formula  system  functional  remark  initial-state contribution to the Si 2p3/2 core-level shift relative to the substrate peak [eV]
α-cristobalite SiO2 (101) with silanol number α_OH = 4.9 nm⁻² (single silanols)  Si atom (in C6H18SbSi2Sn; bonded to 3 C and Sb; one of 2 alike) of the adsorbed product of the step O-SnCl* + Sb(SiMe3)3 → O-Sn(Sb(SiMe3)2)* + SiMe3Cl (earlier: SnCl2 binds at O-H and loses Cl as HCl), areal coverage of 0.61 per square nanometer  r²SCAN ΔSCF on r²SCAN+rVV10 geometries  its lab check passed, but had no case like this; the product may have lower forms  -2.35